Calculations on C3 Re4 W1 (#187) with r²SCAN yield a ΔHf of -0.10 eV atom⁻¹. Calculations on Ba2 F1 Ni8 O31 Sr2 V8 (#1) (gap: own, wavelength: 800, thickness: 500) with r2SCAN+U with independent particles and r2SCAN+U's gap yield an absorption coefficient at 800 nm of 1.78 per μm, a maximum theoretical power conversion efficiency (PCE) of a solar absorber layer 500 nm thick of 15.7 % and an IPA optical dielectric constant of 5.00. Calculations on Ca2 Ge1 Hf1 O6 (#14) with HSE yield a magnetic moment of 0.00 μ_B/atom. Calculations on RbAgIn2Zr2F16 (P-1) with HSE yield a calculated bandgap energy of 4.96 eV. With r²SCAN, we obtain for Y2Tc2O7 (Fd-3m) a maximum atomic magnetic moment μ_max of 1.70 μ_B, a saturation magnetization of 0.00 T and a magnetic energy difference ΔE = E_other − EFM (lowest-energy other order) of -49 meV per magnetic atom. With r2SCAN+rVV10, we obtain for F6 Nb3 Se6 Si2(0001) surface (#150) an E_vac − EF of 5.08 eV. With the study of doping limits (r2SCAN+rVV10, against HSE06's band edges), we obtain for Li1 Nb1 S1 Se1 (#186) a p-type doping limit relative to the valence band maximum of -1.30 eV and an EC − EF at the n-type doping limit of 0.76 eV. With r²SCAN, we obtain for a neutral N vacancy in B1 Ga7 N8 (#8) (N-rich limit) a formation enthalpy of 3.05 eV. With r2SCAN+rVV10, we obtain for K2Ni4CuSn3 (I4/mmm) a bulk modulus K of 23 GPa. With r²SCAN, we obtain for ThSiO (Cmcm) a decomposition energy ΔEd (compound minus competing phases) of 15 meV atom⁻¹ and a DOS at EF of 0.15 per eV per atom. With HSEsol, we obtain for Ag14 Ba14 N1 Sb13 (#143) a ρ of 6.61 g/cc and a decomposition energy ΔEd (compound minus competing phases) of 65 meV atom⁻¹. Calculations on Cl1 F1 Gd2 H1 O3 Y1 (#164) with r2SCAN+rVV10 yield a calculated minimum vertical gap between the valence and conduction bands of 1.74 eV. Calculations on TiNiB3 (Cmcm) with r²SCAN (remark: the magnetic order is undecided) yield a maximum atomic magnetic moment μ_max of 0.23 μ_B, a saturation magnetization of 0.09 T, a magnitude of the spin polarisation of the Fermi-level density of states of 20 % and a magnetic energy difference ΔE = E_other − EFM (lowest-energy other order) of 1 meV per magnetic atom. With HSE, we obtain for chalcopyrite BeSiAs2 a calculated minimum vertical gap between the valence and conduction bands of 1.67 eV, a calculated electronic band gap Eg with SOC included of 1.54 eV, a ρ of 4.12 g/cc and a decomposition energy ΔEd (compound minus competing phases) of -111 meV atom⁻¹. Calculations on Ca2Sb2O7 (P21) with HSE yield a ΔHf of -2.07 eV atom⁻¹. With r²SCAN, we obtain for Au1 N1 Ta1 Ti1 (#186) a bulk modulus K of 217 GPa.